Within HSE, copper(I) perrhenate (CuReO4) in I-4, #82 is found to have a ΔH_f of -1.22 eV/atom.
AuPd2V in P4/mmm, #123 was studied in rev-vdW-DF2, where its ΔH_f equals -0.21 eV/atom.
ZrHf2S4Te2 in P3m1, #156 was studied in HSE06+D3(BJ), where its ΔH_f equals -1.57 eV/atom.
Al4InAsSb4 in R3m, #160 was studied in BEEF-vdW, where its ΔH_f equals -0.17 eV/atom.
Au2Pt3PdHf2 in C222, #21 was studied in vdW-DF2, where its ΔH_f equals -0.79 eV/atom.
TaVCN in P-6m2, #187 was studied in BLYP, where its ΔH_f equals -0.80 eV/atom.
Within rVV10, V2MgI6 in C2/m, #12 is found to have a ΔH_f of -1.00 eV/atom.
NbCu3 in Pm-3m was studied in optB88-vdW, where its ΔH_f equals 0.35 eV/atom.